Calculated properties

Cd1 F6 Si1 in R$\bar{3}$ / AM05 / lowest optical phonon frequency at Γ (imaginary shown as negative) 129.9 cm-1
SrSnSSe in Pmm2 / PET-MAD-S 1.6 (machine-learned potential) / lowest optical phonon frequency at Γ (imaginary shown as negative) -74.67 cm-1
Al3 P1 Sb2 in Imm2 / DFT-PBEsol / lowest optical phonon frequency at Γ (imaginary shown as negative) 61.86 cm-1 / lattice thermal conductivity (κ$_{xx}$ + κ$_{yy}$ + κ$_{zz}$)/3 at room temperature 29.34 W m⁻¹ K⁻¹ / direction-averaged lattice contribution to the thermal conductivity at room temperature with every element isotopically pure 30.04 W m⁻¹ K⁻¹
Fe1 Ga12 Ru3 in Amm2, +3.6% biaxial strain in the (001) plane / PET-MAD-S 1.6 (machine-learned potential) / lowest optical phonon frequency at Γ (imaginary shown as negative) 60.55 cm-1
Ag1 Pd5 S1 in P4/mmm / DFT-PBEsol / lowest optical phonon frequency at Γ (imaginary shown as negative) 77.49 cm-1 / phonon resistivity ρ$_{ph}$ perpendicular to c at room temperature 16.94 uOhm cm / phonon contribution to the c-axis resistivity at room temperature 14.13 uOhm cm / total EPC strength λ 0.242 / conduction-electron mean free path at room temperature 9.736 nm
Te2 V1 in P$\bar{3}$m1, +3.6% shear strain between [1-100] and [0001] / rVV10 / lowest optical phonon frequency at Γ (imaginary shown as negative) 96.44 cm-1
Al2PSb in Pmc21 / DFT (r2SCAN) / lowest optical phonon frequency at Γ (imaginary shown as negative) 58.45 cm-1
anatase TiO$_{2}$, +4.5% shear strain between [001] and [100] / DFT (r2SCAN) (remark: doubtful: the differences between the cells may be largely numerical noise or rounding) / lowest optical phonon frequency at Γ (imaginary shown as negative) 137.1 cm-1